First-principles data

rev-vdW-DF2 gives CH2CH* → C2H2* + H* on Mo(111) (remark: not checked against measurements) a reaction energy E_rxn, non-interacting separate adsorbates of -0.82 eV. optB88-vdW//rev-vdW-DF2 gives CC(O)CHC(CF3)O* → CHC(CF3)O* + CCO* on Ru(0001) (remark: not checked against measurements) a reaction energy E_rxn, non-interacting separate adsorbates of -0.43 eV. r2SCAN+rVV10 gives the reaction N-[C3H7Cl2Si]* + MoO2Cl2 → N-MoOCl2(O[C3H7Cl2Si])* at a full inhibitor layer of trichloro(propyl)silane (bound by Si(nPr)Cl3 + H* → SiC3H7Cl2* + HCl; 2.6 per nm²), less one molecule per cell, on a-Si3N4 surface bearing 4.3 NH2 groups and 4.3 NH groups per nm² (simulation cell cross-section 1.16 nm²) (remark: not checked against measurements; its edge-sharing tetrahedra may be unusually reactive; one patch of a glass that a learned potential made; the slab has a lower form) an adsorbed-product state energy with respect to the isolated reactants of -0.52 eV. RPBE//rev-vdW-DF2 gives the reaction cyclo[CCCH2CH2CCHCH2CH2]* + O* → cyclo[CCCH2CH2CHCCH2CH]* + OH* on Ir(211) (remark: not checked against measurements) a reaction energy E_rxn, non-interacting separate adsorbates of 0.12 eV. r2SCAN+rVV10//rev-vdW-DF2 predicts that CHCHCHCHC* → CHCHCH* + CHC* on Si-terminated PtSi(011) (lattice parameters b < a < c) (remark: not checked against measurements; the surface itself rearranges) has a reaction energy E_rxn, non-interacting separate adsorbates of 0.37 eV. RPBE//rev-vdW-DF2 gives the reaction RhO(MeCp)* → RhO* + (MeCp)* on Rh(111) (remark: this method puts whole depositions too far uphill) a reaction energy E_rxn, non-interacting separate adsorbates of 0.78 eV. rev-vdW-DF2 gives the decomposition of the WI adsorbate to W and I adatoms on silicon-terminated tetragonal WSi2(112) (remark: this method puts whole depositions too far uphill) a reaction energy E_rxn, non-interacting separate adsorbates of 1.00 eV. r2SCAN+rVV10//rev-vdW-DF2 gives the Langmuir–Hinshelwood step H* + Ti(CH3CH(CH3)O)(NH)* → CH3CH(CH3)OH* + Ti(NH)* on TiN(100) (N/Ti-terminated) (remark: this method puts whole depositions too far uphill) a reaction energy E_rxn, non-interacting separate adsorbates of 2.17 eV. optB88-vdW//r2SCAN+rVV10 predicts that the reaction Ru(tmm)(CO)3 → Ru(tmm)(CO)2* + CO* (Ru(tmm)(CO)3 = tricarbonyl(trimethylenemethane)ruthenium) at a full inhibitor layer of iodoethane (bound by EtI → C2H5* + I*; 2.7 per nm²) on clean Cu(111) (simulation cell cross-section 1.48 nm²) (remark: not checked against measurements) has an adsorbed-product state energy with respect to the isolated reactants of 0.12 eV. optB88-vdW//rev-vdW-DF2 gives the surface reaction WCl6(ads) + Si(ads) → WCl5(ads) + SiCl(ads) on W(110) (remark: this method puts whole depositions too far uphill) a reaction energy E_rxn, non-interacting separate adsorbates of -3.08 eV. r2SCAN+rVV10 gives the reaction BuSH → SBu* + H* (by S-H scission; BuSH = butanethiol) on amorphous TiO2 surface with an OH density of 4.1 nm⁻² (simulation cell cross-section 1.46 nm²) (remark: not checked against measurements; one patch of a glass that a learned potential made; the product is barely a minimum) an adsorbed-product state energy with respect to the isolated reactants of -0.82 eV. optB88-vdW//rev-vdW-DF2 predicts that H atom transfer from adsorbed MoO(OH)Br2 to the Si-terminated (112) surface of tetragonal MoSi2, leaving MoO2Br2* (remark: this method puts whole depositions too far uphill; the surface itself rearranges) has a reaction energy E_rxn, non-interacting separate adsorbates of -0.31 eV. r2SCAN+rVV10//rev-vdW-DF2 gives Al(CH3)2* → Al(CH3)* + CH3* on Ni(111) (remark: this method puts whole depositions too far uphill) a reaction energy E_rxn, non-interacting separate adsorbates of -0.50 eV. ωB97M-V//r2SCAN+rVV10 gives the etch step F2(g) → F (on a further Si and a further Si) + F (on the site's own Si), with the surface's Si-Si parted (the first reaction of F2 near the Si-Si dimer bond of (*Ge)2(*SiH)SiH; Ge in place of two of the site's Si neighbours) on mono-H-terminated Si(100)-(2×1) (one H bonded to each dimer atom) (1.18 nm^2 surface supercell) (remark: not checked against measurements) a product energy with respect to the separated reactants of -6.22 eV. r2SCAN+rVV10//rev-vdW-DF2 gives CCN_ads → C2_ads + N_ads on silicon-terminated TaSi2(10-12) (remark: not checked against measurements; the surface itself rearranges) a reaction energy E_rxn, non-interacting separate adsorbates of -0.17 eV. optB88-vdW//rev-vdW-DF2 predicts that BN* → B* + N* on the Si-terminated IrSi(011) surface (b < a < c setting) (remark: not checked against measurements) has a reaction energy E_rxn, non-interacting separate adsorbates of 2.23 eV. optB88-vdW//rev-vdW-DF2 gives the reaction dmap* → CH3N(CH3)CHCH(CH3)O* + H* on Ni/Si-terminated NiSi(111) (dmap: 1-dimethylamino-2-propoxide) (remark: not checked against measurements) a reaction energy E_rxn, non-interacting separate adsorbates of -0.30 eV. HSE06-D3(BJ)//r2SCAN+rVV10 predicts that the reaction O-[C3H9Si]* + HfCp(NMe2)3 → O-Hf(C5H5)(NMe2)2* + [C3H9Si]NMe2 (HfCp(NMe2)3 = (cyclopentadienyl)tris(dimethylamido)hafnium) at a full inhibitor layer of (dimethylamino)trimethylsilane (bound by SiMe3(NMe2) + H* → SiC3H9* + C2H7N; 2.8 per nm²) on amorphous SiO2 surface with an OH density of 4.1 nm⁻² (simulation cell cross-section 1.45 nm²) (remark: not checked against measurements; one patch of a glass that a learned potential made; the slab has a lower form) has an adsorbed-product state energy with respect to the isolated reactants of -0.26 eV and a ΔE, separated reactants → separated products of -0.22 eV. RPBE//rev-vdW-DF2 predicts that SiClF3_ads → SiF3_ads + Cl_ads on silicon-terminated NiSi2(111) (remark: not checked against measurements) has a reaction energy E_rxn, non-interacting separate adsorbates of -0.63 eV. ωB97M-V//r2SCAN+rVV10 gives the reaction O-H* + Hf(NEtMe)4 → O-Hf(NEtMe)3* + HNEtMe (Hf(NEtMe)4 = tetrakis(ethylmethylamido)hafnium) at a full inhibitor layer of acetic acid (bound by AcOH + OH* → C2H3O2* + H2O; 6.7 per nm²), less one molecule per cell, on amorphous HfO2 surface with an OH density of 6.7 nm⁻² (simulation cell cross-section 1.19 nm²) (remark: not checked against measurements; a surface atom is drawn up, over an unknown barrier; one patch of a glass that a learned potential made) an adsorbed-product state energy with respect to the isolated reactants of -0.99 eV. RPBE//rev-vdW-DF2 predicts that the reaction Co(CH3CH(CH3)NCHCNCH(CH3)CH3)(iPr-dad)* → Co(iPr-dad)* + CH3CH(CH3)NCHCNCH(CH3)CH3* on Si-terminated CoSi2(111) (iPr-dad: 1,4-diisopropyl-1,4-diazabutadiene) (remark: this method puts whole depositions too far uphill; close to its periodic image, so may depend on the cell's size) has a reaction energy E_rxn, non-interacting separate adsorbates of -1.35 eV. optB88-vdW//rev-vdW-DF2 gives Al(CH3)2ClF(ads) + TiF3(ads) → Ti(CH3)F3(ads) + Al(CH3)ClF(ads) on Al-terminated γ-TiAl(110) (remark: this method puts whole depositions too far uphill) a reaction energy E_rxn, non-interacting separate adsorbates of -0.56 eV. rev-vdW-DF2 predicts that the surface reaction C2H4(ads) + O(ads) → CH2CH(ads) + OH(ads) on Co(0001) (remark: not checked against measurements) has a reaction energy E_rxn, non-interacting separate adsorbates of 0.34 eV. RPBE//rev-vdW-DF2 predicts that the dissociation of adsorbed CHCCHCHC to adsorbed CHCHC and CHC on N-terminated ε-TaN(10-11) (remark: not checked against measurements) has a reaction energy E_rxn, non-interacting separate adsorbates of -0.01 eV.